Computed values

At the r2SCAN meta-GGA level, Ni<sub>20</sub>Zn<sub>3</sub>B<sub>6</sub> (Fm-3m) shows a N_3d(E<sub>F</sub>) of Ni in states/(eV·Ni atom) of 0.53, a N_3d(E<sub>F</sub>) of Zn in states/(eV·Zn atom) of 0.015 and a N_2p(E<sub>F</sub>) of B in states/(eV·B atom) of 0.16.
According to r2SCAN meta-GGA, Sc<sub>2</sub>Au<sub>2</sub>Al (P4/mbm) has a N_3d(E<sub>F</sub>) of Sc in states/(eV·Sc atom) of 0.90, a N_5d(E<sub>F</sub>) of Au in states/(eV·Au atom) of 0.074 and a N_3p(E<sub>F</sub>) of Al in states/(eV·Al atom) of 0.42.
According to r2SCAN meta-GGA, LaAu<sub>3</sub>Al<sub>2</sub> (Cmmm) has a zz component of the La electric-field-gradient tensor in its principal axis system of 7.98 ×10²¹ V/m², a La quadrupolar asymmetry parameter η<sub>Q</sub> of 0.44, an absolute value of eQV_zz/h at the lanthanum nucleus of 39.8 MHz, a highest-frequency La NQR line of 8.35 MHz, a zz component of the Al electric-field-gradient tensor in its principal axis system of 0.82 ×10²¹ V/m² and an Al quadrupolar asymmetry parameter η<sub>Q</sub> of 0.45.
At the r2SCAN + spin-orbit coupling level, SiCCl<sub>3</sub>F<sub>3</sub> (C2/m) shows a VB spin splitting of 0.00 meV, a spin-splitting parameter α of the valence band of 0.00 eV Å, a magnitude of the conduction-band spin splitting of 0.00 meV and a CB spin-splitting coefficient α of 0.00 eV Å.